| Crystal | Symmetry | Functional | Magnetic moment per atom [μB/atom] |
|---|---|---|---|
| Cs$_{2}$(H$_{3}$PO$_{4}$)(SeO$_{4}$) | P2$_{1}$/c | r2SCAN meta-GGA | 0.00 |